DFT results

formula, space group, case, functional, remark, result
Ag₂ZnIn, I4/mmm, -, DFT-PBEsol, -, lowest optical phonon at the zone centre (negative if imaginary) 79.62 cm⁻¹
CaPdGa₁₁, P1̄, "neutral gallium vacancy defect (VGa) (10-fold site), 26-atom host supercell, chemical potentials taken from the elemental phases", r²SCAN+SOC, doubtful: it includes the strain energy of another functional's geometry, formation energy -0.26 eV